Relaxed structures from a DFT study of these cases:
- a 2-atom Mg cluster on bare Si(100), with buckled dimers (p(2×2))
- a single Mg adatom on bare Si(100), with buckled dimers (p(2×2))
- a 3-atom Mg cluster on bare Si(100), with buckled dimers (p(2×2))
- a 4-atom Mg cluster on bare Si(100), with buckled dimers (p(2×2))
- a 5-atom Mg cluster on bare Si(100), with buckled dimers (p(2×2))
- a 6-atom Mg cluster on bare Si(100), with buckled dimers (p(2×2))

They can include metastable forms and reference structures, such as a clean host or a free molecule. Learned potentials proposed many of the starting structures, and made any amorphous part.

A slab (H16Mg3Si56), relaxed in r2SCAN+rVV10 with the first 32 atoms held:
75
Lattice="10.8715 0 0 0 10.8715 0 0 0 27.7" pbc="T T F"
H 0.814 0.798 2.007
H 6.227 0.815 2
H 1.92 1.904 2.007
H 7.338 1.927 2
H 3.515 3.532 2.007
H 8.969 3.509 2
H 4.622 4.638 2.007
H 10.08 4.621 2
H 6.25 6.233 2.007
H 0.791 6.251 2
H 7.356 7.34 2.007
H 1.903 7.362 2
H 3.533 8.945 2
H 8.951 8.968 2.007
H 4.644 10.056 2
H 10.057 10.074 2.007
Si 0 0 2.928
Si 5.436 0 2.928
Si 2.718 2.718 2.928
Si 8.154 2.718 2.928
Si 0 5.436 2.928
Si 5.436 5.436 2.928
Si 2.718 8.154 2.928
Si 8.154 8.154 2.928
Si 4.077 1.359 4.287
Si 9.513 1.359 4.287
Si 1.359 4.077 4.287
Si 6.795 4.077 4.287
Si 4.077 6.795 4.287
Si 9.513 6.795 4.287
Si 1.359 9.513 4.287
Si 6.795 9.513 4.287
Si 8.131 0.021 5.638
Si 5.467 2.693 5.649
Si 10.824 2.767 5.636
Si 8.17 5.406 5.647
Si 2.701 5.455 5.643
Si 0.037 8.123 5.639
Si 5.423 8.167 5.65
Si 2.73 10.859 5.643
Si 1.323 1.378 6.892
Si 4.088 4.083 6.926
Si 6.802 6.779 6.941
Si 9.521 9.508 6.892
Si 6.815 1.368 7.09
Si 9.493 4.082 7.111
Si 1.363 6.776 7.09
Si 4.078 9.513 7.066
Si 10.799 0.065 8.201
Si 2.677 2.743 8.204
Si 8.222 8.113 8.216
Si 5.447 5.415 8.291
Si 8.169 2.699 8.539
Si 0.003 5.43 8.509
Si 2.719 8.159 8.465
Si 5.465 10.843 8.453
Si 4.023 1.464 9.615
Si 6.934 9.398 9.638
Si 1.227 9.614 9.594
Si 9.627 1.303 9.806
Si 1.308 3.891 9.773
Si 6.72 4.117 9.799
Si 4.181 6.798 9.779
Si 9.488 6.886 9.785
Si 3.33 4.748 10.496
Si 2.116 0.612 10.771
Si 7.622 5.995 10.889
Si 5.967 7.71 11.038
Si 10.402 8.697 11.017
Si 8.633 10.383 11.003
Si 4.955 3.139 11.056
Si 0.391 2.271 11.263
Mg 4.257 0.936 12.44
Mg 1.478 9.584 12.476
Mg 6.584 9.818 12.549

A slab (H16Mg3Si56), relaxed in r2SCAN+rVV10 with the first 32 atoms held:
75
Lattice="10.8715 0 0 0 10.8715 0 0 0 27.7" pbc="T T F"
H 0.814 0.798 2.007
H 6.227 0.815 2
H 1.92 1.904 2.007
H 7.338 1.927 2
H 3.515 3.532 2.007
H 8.969 3.509 2
H 4.622 4.638 2.007
H 10.08 4.621 2
H 6.25 6.233 2.007
H 0.791 6.251 2
H 7.356 7.34 2.007
H 1.903 7.362 2
H 3.533 8.945 2
H 8.951 8.968 2.007
H 4.644 10.056 2
H 10.057 10.074 2.007
Si 0 0 2.928
Si 5.436 0 2.928
Si 2.718 2.718 2.928
Si 8.154 2.718 2.928
Si 0 5.436 2.928
Si 5.436 5.436 2.928
Si 2.718 8.154 2.928
Si 8.154 8.154 2.928
Si 4.077 1.359 4.287
Si 9.513 1.359 4.287
Si 1.359 4.077 4.287
Si 6.795 4.077 4.287
Si 4.077 6.795 4.287
Si 9.513 6.795 4.287
Si 1.359 9.513 4.287
Si 6.795 9.513 4.287
Si 5.477 2.676 5.638
Si 10.831 2.762 5.642
Si 8.175 5.42 5.644
Si 2.692 5.455 5.64
Si 5.402 8.188 5.643
Si 2.729 10.859 5.641
Si 8.146 0.011 5.65
Si 0.032 8.12 5.651
Si 1.335 1.371 6.901
Si 4.073 4.05 6.881
Si 6.786 6.804 6.907
Si 9.518 9.492 6.936
Si 6.826 1.356 7.094
Si 9.509 4.099 7.105
Si 1.363 6.784 7.101
Si 4.062 9.527 7.084
Si 10.868 0.011 8.246
Si 2.688 2.736 8.214
Si 5.425 5.407 8.174
Si 8.161 8.123 8.26
Si 5.444 0.005 8.476
Si 8.163 2.729 8.515
Si 10.87 5.446 8.529
Si 2.723 8.157 8.491
Si 4.051 1.486 9.708
Si 1.417 3.965 9.745
Si 6.723 4.215 9.69
Si 4.218 6.723 9.655
Si 6.835 9.421 9.748
Si 9.678 1.387 9.797
Si 9.473 6.921 9.789
Si 1.229 9.519 9.762
Si 2.008 0.714 10.491
Si 8.902 10.187 10.513
Si 3.199 4.973 10.903
Si 4.951 3.255 10.97
Si 7.7 5.939 10.994
Si 5.96 7.64 11.005
Si 0.485 2.33 11.21
Si 10.447 8.588 11.19
Mg 4.3 6.794 12.762
Mg 6.71 4.612 12.94
Mg 3.949 4.03 13.28

A slab (H16Mg3Si56, net moment 2 μB), relaxed in r2SCAN+rVV10 with the first 32 atoms held:
75
Lattice="10.8715 0 0 0 10.8715 0 0 0 27.7" pbc="T T F"
H 0.814 0.798 2.007
H 6.227 0.815 2
H 1.92 1.904 2.007
H 7.338 1.927 2
H 3.515 3.532 2.007
H 8.969 3.509 2
H 4.622 4.638 2.007
H 10.08 4.621 2
H 6.25 6.233 2.007
H 0.791 6.251 2
H 7.356 7.34 2.007
H 1.903 7.362 2
H 3.533 8.945 2
H 8.951 8.968 2.007
H 4.644 10.056 2
H 10.057 10.074 2.007
Si 0 0 2.928
Si 5.436 0 2.928
Si 2.718 2.718 2.928
Si 8.154 2.718 2.928
Si 0 5.436 2.928
Si 5.436 5.436 2.928
Si 2.718 8.154 2.928
Si 8.154 8.154 2.928
Si 4.077 1.359 4.287
Si 9.513 1.359 4.287
Si 1.359 4.077 4.287
Si 6.795 4.077 4.287
Si 4.077 6.795 4.287
Si 9.513 6.795 4.287
Si 1.359 9.513 4.287
Si 6.795 9.513 4.287
Si 8.139 0.03 5.642
Si 5.474 2.69 5.637
Si 10.84 2.742 5.646
Si 8.163 5.42 5.649
Si 2.704 5.455 5.645
Si 0.029 8.132 5.644
Si 5.4 8.178 5.642
Si 2.735 10.843 5.642
Si 1.347 1.343 6.915
Si 4.115 4.084 6.909
Si 6.77 6.798 6.924
Si 9.523 9.524 6.914
Si 6.807 1.363 7.088
Si 9.499 4.077 7.085
Si 1.367 6.793 7.083
Si 4.063 9.508 7.09
Si 2.729 2.718 8.173
Si 8.122 8.193 8.194
Si 10.86 0.014 8.279
Si 5.431 5.442 8.279
Si 8.142 2.728 8.511
Si 10.858 5.448 8.463
Si 2.721 8.143 8.51
Si 5.445 10.86 8.467
Si 1.465 4.001 9.634
Si 9.4 6.913 9.631
Si 4.054 1.459 9.696
Si 6.86 9.447 9.734
Si 9.575 1.309 9.773
Si 6.747 4.183 9.777
Si 4.126 6.702 9.783
Si 1.229 9.496 9.782
Si 2.038 0.674 10.522
Si 4.861 3.308 10.879
Si 5.989 7.609 10.888
Si 8.68 10.331 10.906
Si 0.45 2.323 11.002
Si 3.136 4.964 11.038
Si 7.707 5.949 11.016
Si 10.338 8.592 11.064
Mg 9.789 6.468 12.533
Mg 1.179 4.312 12.655
Mg 1.766 3.09 15.421

A slab (H16Mg3Si56), relaxed in PBEsol with the first 32 atoms held:
75
Lattice="10.8715 0 0 0 10.8715 0 0 0 27.7" pbc="T T F"
H 0.814 0.798 2.007
H 6.227 0.815 2
H 1.92 1.904 2.007
H 7.338 1.927 2
H 3.515 3.532 2.007
H 8.969 3.509 2
H 4.622 4.638 2.007
H 10.08 4.621 2
H 6.25 6.233 2.007
H 0.791 6.251 2
H 7.356 7.34 2.007
H 1.903 7.362 2
H 3.533 8.945 2
H 8.951 8.968 2.007
H 4.644 10.056 2
H 10.057 10.074 2.007
Si 0 0 2.928
Si 5.436 0 2.928
Si 2.718 2.718 2.928
Si 8.154 2.718 2.928
Si 0 5.436 2.928
Si 5.436 5.436 2.928
Si 2.718 8.154 2.928
Si 8.154 8.154 2.928
Si 4.077 1.359 4.287
Si 9.513 1.359 4.287
Si 1.359 4.077 4.287
Si 6.795 4.077 4.287
Si 4.077 6.795 4.287
Si 9.513 6.795 4.287
Si 1.359 9.513 4.287
Si 6.795 9.513 4.287
Si 8.128 0.02 5.631
Si 5.468 2.69 5.646
Si 10.823 2.768 5.634
Si 8.17 5.408 5.644
Si 2.708 5.452 5.641
Si 0.043 8.117 5.635
Si 5.42 8.174 5.646
Si 2.729 10.859 5.639
Si 1.324 1.376 6.887
Si 4.089 4.075 6.928
Si 6.804 6.788 6.933
Si 9.528 9.509 6.879
Si 6.812 1.359 7.082
Si 9.486 4.083 7.104
Si 1.372 6.775 7.081
Si 4.075 9.518 7.061
Si 10.79 0.071 8.188
Si 2.661 2.749 8.203
Si 8.216 8.131 8.209
Si 5.437 5.442 8.285
Si 8.17 2.684 8.519
Si 0.016 5.42 8.483
Si 2.718 8.165 8.453
Si 5.458 10.847 8.454
Si 4.032 1.487 9.607
Si 6.935 9.422 9.641
Si 1.225 9.621 9.569
Si 9.615 1.295 9.795
Si 1.282 3.874 9.764
Si 6.675 4.049 9.779
Si 4.174 6.813 9.766
Si 9.563 6.923 9.755
Si 3.329 4.73 10.407
Si 7.485 6.133 10.429
Si 2.079 0.659 10.687
Si 5.935 7.755 11.048
Si 10.407 8.742 11.02
Si 8.634 10.385 11.01
Si 4.907 3.151 11.088
Si 0.366 2.263 11.265
Mg 4.229 0.844 12.409
Mg 1.484 9.693 12.468
Mg 6.543 9.942 12.531

A slab (H16Mg3Si56), relaxed in rev-vdW-DF2 with the first 32 atoms held:
75
Lattice="10.8715 0 0 0 10.8715 0 0 0 27.7" pbc="T T F"
H 0.814 0.798 2.007
H 6.227 0.815 2
H 1.92 1.904 2.007
H 7.338 1.927 2
H 3.515 3.532 2.007
H 8.969 3.509 2
H 4.622 4.638 2.007
H 10.08 4.621 2
H 6.25 6.233 2.007
H 0.791 6.251 2
H 7.356 7.34 2.007
H 1.903 7.362 2
H 3.533 8.945 2
H 8.951 8.968 2.007
H 4.644 10.056 2
H 10.057 10.074 2.007
Si 0 0 2.928
Si 5.436 0 2.928
Si 2.718 2.718 2.928
Si 8.154 2.718 2.928
Si 0 5.436 2.928
Si 5.436 5.436 2.928
Si 2.718 8.154 2.928
Si 8.154 8.154 2.928
Si 4.077 1.359 4.287
Si 9.513 1.359 4.287
Si 1.359 4.077 4.287
Si 6.795 4.077 4.287
Si 4.077 6.795 4.287
Si 9.513 6.795 4.287
Si 1.359 9.513 4.287
Si 6.795 9.513 4.287
Si 8.13 0.022 5.647
Si 10.826 2.765 5.646
Si 5.465 2.695 5.661
Si 8.17 5.406 5.657
Si 2.704 5.453 5.654
Si 0.037 8.124 5.651
Si 5.426 8.165 5.66
Si 2.731 10.858 5.651
Si 1.324 1.375 6.909
Si 9.523 9.512 6.913
Si 4.087 4.083 6.952
Si 6.804 6.778 6.965
Si 6.813 1.367 7.108
Si 9.491 4.08 7.126
Si 1.366 6.777 7.105
Si 4.08 9.513 7.08
Si 10.8 0.069 8.234
Si 2.676 2.736 8.235
Si 8.225 8.114 8.245
Si 5.443 5.422 8.327
Si 0.009 5.422 8.528
Si 2.721 8.163 8.488
Si 5.461 10.843 8.482
Si 8.172 2.694 8.565
Si 1.236 9.618 9.628
Si 4.018 1.455 9.661
Si 6.94 9.41 9.673
Si 1.295 3.877 9.806
Si 6.718 4.104 9.836
Si 4.176 6.808 9.822
Si 9.502 6.881 9.811
Si 9.636 1.316 9.851
Si 3.319 4.751 10.536
Si 2.113 0.608 10.835
Si 7.614 6.005 10.896
Si 10.407 8.702 11.043
Si 8.631 10.392 11.049
Si 4.948 3.135 11.101
Si 5.973 7.723 11.078
Si 0.38 2.285 11.351
Mg 4.276 0.93 12.53
Mg 1.482 9.555 12.559
Mg 6.576 9.84 12.629

A slab (H16Mg3Si56), relaxed in PBEsol with the first 32 atoms held:
75
Lattice="10.8715 0 0 0 10.8715 0 0 0 27.7" pbc="T T F"
H 0.814 0.798 2.007
H 6.227 0.815 2
H 1.92 1.904 2.007
H 7.338 1.927 2
H 3.515 3.532 2.007
H 8.969 3.509 2
H 4.622 4.638 2.007
H 10.08 4.621 2
H 6.25 6.233 2.007
H 0.791 6.251 2
H 7.356 7.34 2.007
H 1.903 7.362 2
H 3.533 8.945 2
H 8.951 8.968 2.007
H 4.644 10.056 2
H 10.057 10.074 2.007
Si 0 0 2.928
Si 5.436 0 2.928
Si 2.718 2.718 2.928
Si 8.154 2.718 2.928
Si 0 5.436 2.928
Si 5.436 5.436 2.928
Si 2.718 8.154 2.928
Si 8.154 8.154 2.928
Si 4.077 1.359 4.287
Si 9.513 1.359 4.287
Si 1.359 4.077 4.287
Si 6.795 4.077 4.287
Si 4.077 6.795 4.287
Si 9.513 6.795 4.287
Si 1.359 9.513 4.287
Si 6.795 9.513 4.287
Si 8.143 0.03 5.64
Si 5.472 2.706 5.643
Si 10.833 2.742 5.637
Si 8.167 5.409 5.64
Si 2.7 5.469 5.635
Si 0.033 8.136 5.639
Si 5.402 8.169 5.642
Si 2.725 10.841 5.643
Si 1.327 1.347 6.908
Si 4.092 4.104 6.906
Si 6.76 6.761 6.923
Si 9.547 9.543 6.919
Si 6.824 1.374 7.074
Si 9.502 4.077 7.076
Si 1.364 6.798 7.073
Si 4.058 9.492 7.074
Si 2.716 2.719 8.132
Si 8.158 8.15 8.15
Si 5.447 5.408 8.323
Si 0.024 10.858 8.322
Si 5.403 0.036 8.4
Si 0.017 5.421 8.443
Si 8.171 2.721 8.513
Si 2.715 8.136 8.506
Si 3.981 1.466 9.607
Si 1.47 3.971 9.613
Si 9.439 6.874 9.623
Si 6.836 9.48 9.609
Si 9.686 1.424 9.827
Si 6.754 4.127 9.81
Si 4.017 6.63 9.82
Si 1.3 9.54 9.802
Si 6.125 7.402 10.38
Si 8.915 10.189 10.372
Si 2.289 0.478 10.944
Si 4.944 3.152 10.973
Si 7.763 5.893 11.015
Si 10.412 8.544 11.029
Si 0.648 2.261 11.061
Si 3.173 4.808 11.058
Mg 0.985 4.463 12.518
Mg 9.809 6.486 12.619
Mg 3.783 1.619 12.678

A slab (H16Mg4Si56), relaxed in r2SCAN+rVV10 with the first 32 atoms held:
76
Lattice="10.8715 0 0 0 10.8715 0 0 0 27.7" pbc="T T F"
H 0.814 0.798 2.007
H 6.227 0.815 2
H 1.92 1.904 2.007
H 7.338 1.927 2
H 3.515 3.532 2.007
H 8.969 3.509 2
H 4.622 4.638 2.007
H 10.08 4.621 2
H 6.25 6.233 2.007
H 0.791 6.251 2
H 7.356 7.34 2.007
H 1.903 7.362 2
H 3.533 8.945 2
H 8.951 8.968 2.007
H 4.644 10.056 2
H 10.057 10.074 2.007
Si 0 0 2.928
Si 5.436 0 2.928
Si 2.718 2.718 2.928
Si 8.154 2.718 2.928
Si 0 5.436 2.928
Si 5.436 5.436 2.928
Si 2.718 8.154 2.928
Si 8.154 8.154 2.928
Si 4.077 1.359 4.287
Si 9.513 1.359 4.287
Si 1.359 4.077 4.287
Si 6.795 4.077 4.287
Si 4.077 6.795 4.287
Si 9.513 6.795 4.287
Si 1.359 9.513 4.287
Si 6.795 9.513 4.287
Si 8.129 0.016 5.646
Si 5.464 2.683 5.64
Si 2.697 5.451 5.648
Si 0.026 8.121 5.645
Si 5.411 8.18 5.649
Si 2.733 10.858 5.65
Si 10.844 2.76 5.652
Si 8.188 5.416 5.651
Si 1.356 1.383 6.919
Si 4.071 4.051 6.91
Si 6.808 6.801 6.915
Si 9.513 9.5 6.911
Si 6.799 1.357 7.085
Si 9.537 4.112 7.114
Si 1.352 6.78 7.089
Si 4.054 9.502 7.088
Si 10.853 0.022 8.195
Si 5.442 5.427 8.189
Si 2.702 2.73 8.262
Si 8.153 8.151 8.259
Si 8.178 2.729 8.471
Si 2.683 8.136 8.496
Si 5.415 10.869 8.474
Si 0.035 5.453 8.575
Si 9.57 1.266 9.706
Si 3.993 1.433 9.718
Si 6.67 4.083 9.691
Si 4.123 6.637 9.674
Si 6.869 9.465 9.713
Si 1.202 9.59 9.675
Si 1.503 4.018 9.83
Si 9.509 6.966 9.826
Si 7.475 6.098 10.56
Si 0.526 2.163 10.908
Si 2.218 0.445 11.001
Si 5.827 7.716 10.982
Si 5.016 3.104 11.069
Si 3.314 4.872 11.133
Si 10.284 8.801 11.131
Si 8.522 10.507 11.056
Mg 6.58 1.16 12.065
Mg 4.324 9.884 12.104
Mg 3.613 6.97 12.598
Mg 1.512 9.1 12.591

A slab (H16Mg4Si56), relaxed in r2SCAN+rVV10 with the first 32 atoms held:
76
Lattice="10.8715 0 0 0 10.8715 0 0 0 27.7" pbc="T T F"
H 0.814 0.798 2.007
H 6.227 0.815 2
H 1.92 1.904 2.007
H 7.338 1.927 2
H 3.515 3.532 2.007
H 8.969 3.509 2
H 4.622 4.638 2.007
H 10.08 4.621 2
H 6.25 6.233 2.007
H 0.791 6.251 2
H 7.356 7.34 2.007
H 1.903 7.362 2
H 3.533 8.945 2
H 8.951 8.968 2.007
H 4.644 10.056 2
H 10.057 10.074 2.007
Si 0 0 2.928
Si 5.436 0 2.928
Si 2.718 2.718 2.928
Si 8.154 2.718 2.928
Si 0 5.436 2.928
Si 5.436 5.436 2.928
Si 2.718 8.154 2.928
Si 8.154 8.154 2.928
Si 4.077 1.359 4.287
Si 9.513 1.359 4.287
Si 1.359 4.077 4.287
Si 6.795 4.077 4.287
Si 4.077 6.795 4.287
Si 9.513 6.795 4.287
Si 1.359 9.513 4.287
Si 6.795 9.513 4.287
Si 8.144 0.035 5.648
Si 5.478 2.696 5.647
Si 10.833 2.746 5.639
Si 8.165 5.41 5.645
Si 2.703 5.459 5.644
Si 0.028 8.137 5.647
Si 5.402 8.169 5.635
Si 2.731 10.842 5.639
Si 1.334 1.35 6.898
Si 4.102 4.088 6.914
Si 6.755 6.769 6.917
Si 9.524 9.529 6.93
Si 6.851 1.398 7.104
Si 9.504 4.081 7.091
Si 1.347 6.781 7.084
Si 4.063 9.493 7.071
Si 2.72 2.709 8.15
Si 8.141 8.138 8.172
Si 0.01 0.01 8.29
Si 5.44 5.405 8.298
Si 5.456 0.006 8.396
Si 10.846 5.432 8.49
Si 2.723 8.107 8.489
Si 8.191 2.771 8.58
Si 4.048 1.462 9.583
Si 1.472 3.975 9.649
Si 6.809 9.395 9.642
Si 9.34 6.861 9.695
Si 1.269 9.522 9.735
Si 4.144 6.687 9.77
Si 9.701 1.377 9.864
Si 6.761 4.229 9.856
Si 8.829 10.191 10.489
Si 2.368 0.408 10.882
Si 5.025 3.098 10.989
Si 3.24 4.831 10.991
Si 5.835 7.751 11.045
Si 10.39 8.568 11.011
Si 0.689 2.255 11.137
Si 7.607 6.035 11.179
Mg 4.228 9.661 11.847
Mg 1.029 4.627 12.494
Mg 3.173 2.377 12.571
Mg 9.738 6.47 12.622

A slab (H16Mg4Si56, net moment 2 μB), relaxed in r2SCAN+rVV10 with the first 32 atoms held:
76
Lattice="10.8715 0 0 0 10.8715 0 0 0 27.7" pbc="T T F"
H 0.814 0.798 2.007
H 6.227 0.815 2
H 1.92 1.904 2.007
H 7.338 1.927 2
H 3.515 3.532 2.007
H 8.969 3.509 2
H 4.622 4.638 2.007
H 10.08 4.621 2
H 6.25 6.233 2.007
H 0.791 6.251 2
H 7.356 7.34 2.007
H 1.903 7.362 2
H 3.533 8.945 2
H 8.951 8.968 2.007
H 4.644 10.056 2
H 10.057 10.074 2.007
Si 0 0 2.928
Si 5.436 0 2.928
Si 2.718 2.718 2.928
Si 8.154 2.718 2.928
Si 0 5.436 2.928
Si 5.436 5.436 2.928
Si 2.718 8.154 2.928
Si 8.154 8.154 2.928
Si 4.077 1.359 4.287
Si 9.513 1.359 4.287
Si 1.359 4.077 4.287
Si 6.795 4.077 4.287
Si 4.077 6.795 4.287
Si 9.513 6.795 4.287
Si 1.359 9.513 4.287
Si 6.795 9.513 4.287
Si 8.131 0.025 5.639
Si 5.466 2.691 5.638
Si 10.85 2.741 5.645
Si 8.169 5.421 5.646
Si 2.697 5.465 5.643
Si 0.032 8.129 5.642
Si 5.395 8.184 5.647
Si 2.741 10.837 5.648
Si 1.356 1.342 6.914
Si 4.089 4.085 6.9
Si 6.772 6.8 6.914
Si 9.522 9.519 6.901
Si 6.781 1.343 7.086
Si 9.53 4.101 7.079
Si 1.383 6.817 7.097
Si 4.046 9.487 7.119
Si 2.742 2.699 8.182
Si 5.414 5.454 8.24
Si 8.132 8.178 8.186
Si 0.011 10.853 8.241
Si 8.159 2.728 8.441
Si 0.029 5.47 8.484
Si 5.408 10.847 8.494
Si 2.702 8.143 8.596
Si 9.569 1.275 9.674
Si 4.007 1.465 9.714
Si 1.54 4.034 9.659
Si 6.71 4.142 9.672
Si 9.46 6.971 9.663
Si 6.897 9.446 9.716
Si 4.153 6.65 9.836
Si 1.207 9.592 9.838
Si 2.145 0.61 10.898
Si 0.451 2.314 10.906
Si 7.742 5.886 10.918
Si 6.038 7.587 10.902
Si 5.064 3.118 11.032
Si 8.547 10.502 11.038
Si 3.312 4.83 11.116
Si 10.258 8.748 11.114
Mg 6.94 1.511 12.024
Mg 9.229 3.794 11.966
Mg 1.215 4.533 12.57
Mg 9.967 6.652 12.57

A slab (H16Mg4Si56), relaxed in r2SCAN+rVV10 with the first 32 atoms held:
76
Lattice="10.8715 0 0 0 10.8715 0 0 0 27.7" pbc="T T F"
H 0.814 0.798 2.007
H 6.227 0.815 2
H 1.92 1.904 2.007
H 7.338 1.927 2
H 3.515 3.532 2.007
H 8.969 3.509 2
H 4.622 4.638 2.007
H 10.08 4.621 2
H 6.25 6.233 2.007
H 0.791 6.251 2
H 7.356 7.34 2.007
H 1.903 7.362 2
H 3.533 8.945 2
H 8.951 8.968 2.007
H 4.644 10.056 2
H 10.057 10.074 2.007
Si 0 0 2.928
Si 5.436 0 2.928
Si 2.718 2.718 2.928
Si 8.154 2.718 2.928
Si 0 5.436 2.928
Si 5.436 5.436 2.928
Si 2.718 8.154 2.928
Si 8.154 8.154 2.928
Si 4.077 1.359 4.287
Si 9.513 1.359 4.287
Si 1.359 4.077 4.287
Si 6.795 4.077 4.287
Si 4.077 6.795 4.287
Si 9.513 6.795 4.287
Si 1.359 9.513 4.287
Si 6.795 9.513 4.287
Si 8.138 0.015 5.645
Si 5.46 2.692 5.644
Si 10.856 2.734 5.639
Si 8.169 5.421 5.642
Si 2.703 5.452 5.645
Si 0.027 8.13 5.644
Si 5.39 8.2 5.638
Si 2.743 10.847 5.645
Si 1.362 1.356 6.918
Si 4.072 4.063 6.923
Si 6.774 6.815 6.89
Si 9.527 9.518 6.924
Si 6.758 1.311 7.082
Si 9.518 4.072 7.067
Si 1.408 6.832 7.082
Si 4.068 9.523 7.111
Si 2.764 2.66 8.247
Si 5.425 5.458 8.205
Si 8.132 8.164 8.204
Si 0.058 10.825 8.247
Si 8.139 2.677 8.44
Si 0.042 5.452 8.441
Si 2.72 8.184 8.55
Si 5.406 10.87 8.55
Si 9.659 1.287 9.722
Si 1.432 3.932 9.722
Si 6.699 4.176 9.667
Si 9.415 6.891 9.668
Si 3.926 1.377 9.837
Si 4.261 6.814 9.775
Si 6.778 9.33 9.774
Si 1.342 9.665 9.837
Mg 9.513 4.075 10.538
Si 3.431 4.793 10.54
Si 8.798 10.162 10.541
Si 5.016 3.142 11.028
Si 7.653 5.937 11.034
Si 10.448 8.576 11.029
Si 0.548 2.171 11.108
Si 2.32 0.4 11.325
Si 5.906 7.686 11.273
Mg 7.181 3.451 12.614
Mg 10.137 6.415 12.621
Mg 10.178 3.422 13.261

A slab (H16Mg4Si56), relaxed in r2SCAN+rVV10 with the first 32 atoms held:
76
Lattice="10.8715 0 0 0 10.8715 0 0 0 27.7" pbc="T T F"
H 0.814 0.798 2.007
H 6.227 0.815 2
H 1.92 1.904 2.007
H 7.338 1.927 2
H 3.515 3.532 2.007
H 8.969 3.509 2
H 4.622 4.638 2.007
H 10.08 4.621 2
H 6.25 6.233 2.007
H 0.791 6.251 2
H 7.356 7.34 2.007
H 1.903 7.362 2
H 3.533 8.945 2
H 8.951 8.968 2.007
H 4.644 10.056 2
H 10.057 10.074 2.007
Si 0 0 2.928
Si 5.436 0 2.928
Si 2.718 2.718 2.928
Si 8.154 2.718 2.928
Si 0 5.436 2.928
Si 5.436 5.436 2.928
Si 2.718 8.154 2.928
Si 8.154 8.154 2.928
Si 4.077 1.359 4.287
Si 9.513 1.359 4.287
Si 1.359 4.077 4.287
Si 6.795 4.077 4.287
Si 4.077 6.795 4.287
Si 9.513 6.795 4.287
Si 1.359 9.513 4.287
Si 6.795 9.513 4.287
Si 8.131 0.015 5.644
Si 10.847 2.745 5.643
Si 8.165 5.422 5.632
Si 2.705 5.451 5.643
Si 5.394 8.205 5.639
Si 2.741 10.859 5.646
Si 5.471 2.668 5.65
Si 0.022 8.132 5.651
Si 1.356 1.36 6.924
Si 4.089 4.059 6.911
Si 6.786 6.826 6.884
Si 9.503 9.511 6.929
Si 6.78 1.306 7.112
Si 9.493 4.077 7.063
Si 1.393 6.81 7.078
Si 4.078 9.547 7.108
Si 5.456 5.439 8.184
Si 8.117 8.164 8.239
Si 0.009 10.86 8.236
Si 2.757 2.688 8.251
Si 10.865 5.459 8.42
Si 8.149 2.683 8.453
Si 2.737 8.188 8.503
Si 5.437 10.831 8.6
Si 6.737 4.154 9.641
Si 9.479 6.922 9.649
Si 9.595 1.276 9.704
Si 1.326 3.953 9.67
Si 4.274 6.82 9.714
Si 4.005 1.456 9.844
Si 1.287 9.613 9.766
Si 6.842 9.312 9.864
Si 3.355 4.814 10.366
Si 7.862 5.781 10.914
Si 8.701 10.316 10.882
Si 2.128 0.588 10.979
Si 4.989 3.285 11.022
Si 10.411 8.645 11.009
Si 0.381 2.282 11.069
Si 5.993 7.506 11.254
Mg 9.786 4.202 12.143
Mg 5.92 5.183 12.754
Mg 10.518 6.967 12.966
Mg 8.192 5.684 14.501

A slab (H16Mg4Si56), relaxed in r2SCAN+rVV10 with the first 32 atoms held:
76
Lattice="10.8715 0 0 0 10.8715 0 0 0 27.7" pbc="T T F"
H 0.814 0.798 2.007
H 6.227 0.815 2
H 1.92 1.904 2.007
H 7.338 1.927 2
H 3.515 3.532 2.007
H 8.969 3.509 2
H 4.622 4.638 2.007
H 10.08 4.621 2
H 6.25 6.233 2.007
H 0.791 6.251 2
H 7.356 7.34 2.007
H 1.903 7.362 2
H 3.533 8.945 2
H 8.951 8.968 2.007
H 4.644 10.056 2
H 10.057 10.074 2.007
Si 0 0 2.928
Si 5.436 0 2.928
Si 2.718 2.718 2.928
Si 8.154 2.718 2.928
Si 0 5.436 2.928
Si 5.436 5.436 2.928
Si 2.718 8.154 2.928
Si 8.154 8.154 2.928
Si 4.077 1.359 4.287
Si 9.513 1.359 4.287
Si 1.359 4.077 4.287
Si 6.795 4.077 4.287
Si 4.077 6.795 4.287
Si 9.513 6.795 4.287
Si 1.359 9.513 4.287
Si 6.795 9.513 4.287
Si 8.136 0.015 5.647
Si 5.466 2.682 5.649
Si 10.842 2.748 5.636
Si 8.162 5.428 5.64
Si 2.704 5.453 5.647
Si 0.037 8.123 5.649
Si 5.393 8.197 5.632
Si 2.739 10.851 5.64
Si 1.355 1.363 6.904
Si 4.091 4.073 6.921
Si 6.767 6.823 6.901
Si 9.517 9.499 6.921
Si 6.786 1.325 7.099
Si 9.504 4.086 7.063
Si 1.393 6.804 7.099
Si 4.068 9.522 7.094
Si 2.744 2.688 8.227
Si 5.44 5.45 8.232
Si 8.14 8.15 8.232
Si 0.03 10.846 8.227
Si 8.143 2.718 8.45
Si 0.001 5.447 8.45
Si 2.758 8.16 8.532
Si 5.43 10.832 8.532
Si 9.632 1.343 9.682
Si 1.376 3.958 9.682
Si 6.736 4.171 9.677
Si 9.419 6.854 9.677
Si 3.988 1.412 9.765
Si 4.295 6.824 9.811
Si 6.766 9.295 9.811
Si 1.307 9.602 9.766
Si 3.383 4.815 10.464
Si 8.775 10.207 10.464
Si 2.146 0.573 10.969
Si 4.978 3.177 10.962
Si 7.784 5.806 11.05
Si 10.413 8.612 10.962
Si 0.423 2.295 11.084
Si 6.005 7.585 11.329
Mg 9.632 3.957 12.404
Mg 6.588 3.753 12.915
Mg 9.836 7.002 12.915
Mg 8.251 5.339 14.681
